DFT results

Sr2ScSbO6 (P21/c), (010) surface, 8.5 Å film by r2SCAN → E_surf 1.49 J m-2